DFT results

formula  case  method  Ti 3d character of the excess-electron orbital in the relaxed anion [%]  r.m.s. radius of the attached electron's orbital in the geometry-optimised anion [Å]
gaseous TiH(iPr)3  name: hydridotriisopropyltitanium  ωB97M-V//ωB97X-D3(BJ)  94  1.1